{"compound": "gas-phase reaction Ge(OEt)4 → GeH(OEt)3 + MeCHO", "method": "transition-state theory on ωB97M-V//PBE0-D3(BJ)", "remark": "not checked against measurements", "log10[k∞(200 °C)/s⁻¹]": -15.4, "log10[k∞(300 °C)/s⁻¹]": -10.4, "log10[k∞(400 °C)/s⁻¹]": -6.8}
{"compound": "gas-phase reaction GeMe3(NiPr2) → GeHMe3 + iPrN=CMe2", "method": "transition-state theory on PBE0-D3(BJ)", "remark": "not checked against measurements", "log10[k∞(200 °C)/s⁻¹]": -18.5, "log10[k∞(300 °C)/s⁻¹]": -12.9, "log10[k∞(400 °C)/s⁻¹]": -9.0}
{"compound": "gas-phase reaction SiF3(NHMe) → SiHF3 + HN=CH2", "method": "transition-state theory on CCSD(T)//PBE0-D3(BJ)", "remark": "not checked against measurements", "log10[k∞(200 °C)/s⁻¹]": -26.3, "log10[k∞(300 °C)/s⁻¹]": -19.5, "log10[k∞(400 °C)/s⁻¹]": -14.6}
{"compound": "gas-phase reaction AsH2(NMe2) → AsH3 + MeN=CH2", "method": "transition-state theory on r²SCAN-D4//PBE0-D3(BJ)", "remark": "not checked against measurements", "log10[k∞(200 °C)/s⁻¹]": -21.8, "log10[k∞(300 °C)/s⁻¹]": -15.7, "log10[k∞(400 °C)/s⁻¹]": -11.3}
{"compound": "gas-phase reaction Al(OiPr)3 → Al(OH)(OiPr)2 + propene", "method": "transition-state theory on ωB97M(2)//PBE0-D3(BJ)", "remark": "not checked against measurements", "log10[k∞(200 °C)/s⁻¹]": -14.6, "log10[k∞(300 °C)/s⁻¹]": -9.5, "log10[k∞(400 °C)/s⁻¹]": -5.9}
{"compound": "gas-phase reaction GaH2F → GaH + HF", "method": "transition-state theory on CCSD(T)//PBE0-D3(BJ)", "remark": "not checked against measurements", "log10[k∞(200 °C)/s⁻¹]": -12.4, "log10[k∞(300 °C)/s⁻¹]": -7.9, "log10[k∞(400 °C)/s⁻¹]": -4.6}
{"compound": "gas-phase reaction Hf(NHMe)(NMe2)3 → HfH(NMe2)3 + HN=CH2", "method": "transition-state theory on r²SCAN-D4//PBE0-D3(BJ)", "remark": "not checked against measurements; the saddle lies below the separated products", "log10[k∞(200 °C)/s⁻¹]": -8.2, "log10[k∞(300 °C)/s⁻¹]": -4.5, "log10[k∞(400 °C)/s⁻¹]": -2.0}
{"compound": "gas-phase reaction SiH3(NiPr2) → SiH2 + HNiPr2", "method": "transition-state theory on ωB97M(2)//PBE0-D3(BJ)", "remark": "not checked against measurements", "log10[k∞(200 °C)/s⁻¹]": -17.6, "log10[k∞(300 °C)/s⁻¹]": -12.2, "log10[k∞(400 °C)/s⁻¹]": -8.4}
{"compound": "gas-phase reaction SeH(OMe) → Se + MeOH", "method": "transition-state theory on ωB97M-V//PBE0-D3(BJ)", "remark": "not checked against measurements; the products need a change of spin", "log10[k∞(200 °C)/s⁻¹]": -6.0, "log10[k∞(300 °C)/s⁻¹]": -2.7, "log10[k∞(400 °C)/s⁻¹]": -0.3}
{"compound": "gas-phase reaction MoO(NMe2)4 → Mo(O)H(NMe2)3 + MeN=CH2", "method": "transition-state theory on CCSD(T)//PBE0-D3(BJ)", "remark": "not checked against measurements", "log10[k∞(200 °C)/s⁻¹]": -6.7, "log10[k∞(300 °C)/s⁻¹]": -3.3, "log10[k∞(400 °C)/s⁻¹]": -1.0}
{"compound": "gas-phase reaction Ga(vinyl)3 → GaH(vinyl)2 + C2H2", "method": "transition-state theory on r²SCAN-D4//PBE0-D3(BJ)", "remark": "not checked against measurements", "log10[k∞(200 °C)/s⁻¹]": -9.4, "log10[k∞(300 °C)/s⁻¹]": -5.3, "log10[k∞(400 °C)/s⁻¹]": -2.3}
{"compound": "gas-phase reaction Se(OMe)2 → SeH(OMe) + HCHO", "method": "transition-state theory on r²SCAN-D4//PBE0-D3(BJ)", "remark": "not checked against measurements", "log10[k∞(200 °C)/s⁻¹]": -5.2, "log10[k∞(300 °C)/s⁻¹]": -2.0, "log10[k∞(400 °C)/s⁻¹]": 0.3}
{"compound": "gas-phase reaction AlH2(OEt) → AlH2(OH) + C2H4", "method": "transition-state theory on r²SCAN-D4//PBE0-D3(BJ)", "remark": "not checked against measurements", "log10[k∞(200 °C)/s⁻¹]": -14.5, "log10[k∞(300 °C)/s⁻¹]": -9.6, "log10[k∞(400 °C)/s⁻¹]": -6.1}
{"compound": "gas-phase reaction GeMe3(OtBu) → GeMe3(OH) + Me2C=CH2", "method": "transition-state theory on CCSD(T)//PBE0-D3(BJ)", "remark": "not checked against measurements", "log10[k∞(200 °C)/s⁻¹]": -13.9, "log10[k∞(300 °C)/s⁻¹]": -9.0, "log10[k∞(400 °C)/s⁻¹]": -5.6}
{"compound": "the gas-phase reaction Hf(iBu)Cl3 → HfHCl3 + Me2C=CH2", "method": "transition-state theory on CCSD(T)//PBE0-D3(BJ)", "remark": "not checked against measurements; the saddle lies below the separated products", "log10[k∞(200 °C)/s⁻¹]": 0.8, "log10[k∞(300 °C)/s⁻¹]": 3.0, "log10[k∞(400 °C)/s⁻¹]": 4.6}
{"compound": "gas-phase reaction SiH3(CH2Ph) → SiH2 + toluene", "method": "transition-state theory on PBE0-D3(BJ)", "remark": "not checked against measurements", "log10[k∞(200 °C)/s⁻¹]": -16.7, "log10[k∞(300 °C)/s⁻¹]": -11.4, "log10[k∞(400 °C)/s⁻¹]": -7.6}
{"compound": "gas-phase reaction GaMe2Et → GaHMe2 + C2H4", "method": "transition-state theory on r²SCAN-D4//PBE0-D3(BJ)", "remark": "not checked against measurements", "log10[k∞(200 °C)/s⁻¹]": -2.7, "log10[k∞(300 °C)/s⁻¹]": 0.0, "log10[k∞(400 °C)/s⁻¹]": 1.9}
{"compound": "gas-phase reaction AlMe2(NEt2) → AlMe2(NHEt) + C2H4", "method": "transition-state theory on PBE0-D3(BJ)", "remark": "not checked against measurements", "log10[k∞(200 °C)/s⁻¹]": -17.7, "log10[k∞(300 °C)/s⁻¹]": -12.2, "log10[k∞(400 °C)/s⁻¹]": -8.3}
{"compound": "gas-phase reaction Si(NiPr2)(OMe)3 → Si(NHiPr)(OMe)3 + propene", "method": "transition-state theory on ωB97M(2)//PBE0-D3(BJ)", "remark": "not checked against measurements", "log10[k∞(200 °C)/s⁻¹]": -19.6, "log10[k∞(300 °C)/s⁻¹]": -13.8, "log10[k∞(400 °C)/s⁻¹]": -9.8}
{"compound": "gas-phase reaction SnMe3(OiPr) → SnHMe3 + Me2CO", "method": "transition-state theory on ωB97M-V//PBE0-D3(BJ)", "remark": "not checked against measurements", "log10[k∞(200 °C)/s⁻¹]": -9.3, "log10[k∞(300 °C)/s⁻¹]": -5.4, "log10[k∞(400 °C)/s⁻¹]": -2.6}
{"compound": "the gas-phase reaction TiCl3(NHMe) → TiHCl3 + HN=CH2", "method": "transition-state theory on PBE0-D3(BJ)", "remark": "not checked against measurements; the saddle lies below the separated products", "log10[k∞(200 °C)/s⁻¹]": -11.3, "log10[k∞(300 °C)/s⁻¹]": -7.1, "log10[k∞(400 °C)/s⁻¹]": -4.1}
{"compound": "gas-phase reaction SiH3Me → SiHMe + H2", "method": "transition-state theory on PBE0-D3(BJ)", "remark": "not checked against measurements; the saddle lies below the separated products", "log10[k∞(200 °C)/s⁻¹]": -12.9, "log10[k∞(300 °C)/s⁻¹]": -8.2, "log10[k∞(400 °C)/s⁻¹]": -4.8}
{"compound": "gas-phase reaction AlH2(hmds) → AlH + SiMe3(NHSiMe3)", "system": "hmds: bis(trimethylsilyl)amido", "method": "transition-state theory on ωB97M(2)//PBE0-D3(BJ)", "remark": "not checked against measurements", "log10[k∞(200 °C)/s⁻¹]": -19.8, "log10[k∞(300 °C)/s⁻¹]": -13.9, "log10[k∞(400 °C)/s⁻¹]": -9.8}
{"compound": "gas-phase reaction GeH3(iBu) → GeH4 + Me2C=CH2", "method": "transition-state theory on PBE0-D3(BJ)", "remark": "not checked against measurements", "log10[k∞(200 °C)/s⁻¹]": -26.7, "log10[k∞(300 °C)/s⁻¹]": -19.7, "log10[k∞(400 °C)/s⁻¹]": -14.8}